DFT results

Cu2Li2TeO6 [C2/m], neutral interstitial Xe atom (Xe(i)), 33-site supercell, all Δμ = 0 relative to the elemental phases | optPBE-vdW (remark: doubtful: it includes the strain energy of another functional's geometry) | ΔE_f: 6.83 eV
BiZr [P2_13], neutral interstitial C atom (C(i)), supercell size: 32 atoms, chemical potential limit: Zr-rich | SevenNet-l3i5 (machine-learned potential) | ΔE_f: 0.77 eV